Simulation summary

r²SCAN run on VTi7N8 (#225), (100) surface plane, terminated by Ti3VN4 over Ti4N4 finished: workfunction = 2.84 eV
r²SCAN+rVV10 run on Bi4Sb3Te (#6), (001) surface plane, terminated by Bi over SbTe finished: workfunction = 4.14 eV
r²SCAN run on Ti5N2 (C2/c), (100) surface, ending in Ti over N finished: workfunction = 2.95 eV
r²SCAN run on NdRh2P2 (P4/nmm), (101) surface, ending in half a plane of Nd over RhP finished: workfunction = 2.97 eV
r²SCAN run on YNi6Si6 (P-4b2), (101) surface, ending in 2 Y over Ni3Si3 finished: workfunction = 3.74 eV
r²SCAN run on Co12NdB6 (#166), (10-11) surface plane, terminated by Nd over 2 Co finished: workfunction = 3.28 eV
r²SCAN run on CuNiHfSi2 (#119), (001) surface plane, terminated by a half layer of NiCu over Si finished: workfunction = 4.02 eV
r²SCAN run on GaTi2C MAX phase, (10-11) surface plane, terminated by C over Ga finished: workfunction = 4.49 eV
r²SCAN run on eta-Fe3Nb3N (#227), (100) surface plane, terminated by 4 Nb over Nb finished: workfunction = 3.81 eV
r²SCAN+rVV10 run on La4Se3S (#65), (110) surface plane, terminated by a half layer of La over 2 Se finished: workfunction = 2.98 eV
r²SCAN run on In4IrLa (#63), (010) surface plane, terminated by In over La finished: workfunction = 4.03 eV
r²SCAN run on V7Ge (#200), (111) surface plane, terminated by 3 V over Ge finished: workfunction = 3.83 eV
r²SCAN run on PdCoTi2 (#123), (100) surface plane, terminated by a half layer of CoPd over 2 Ti finished: workfunction = 4.18 eV
r²SCAN run on CuSrP (#194), (0001) surface plane, terminated by a half layer of Sr over CuP finished: workfunction = 2.15 eV
r²SCAN run on antiperovskite AlY3C, (100) surface plane, terminated by YAl over Y2C finished: workfunction = 2.97 eV
r²SCAN run on La6In2CO (Fm-3m), (100) surface, ending in La2In2 over La4CO finished: workfunction = 2.81 eV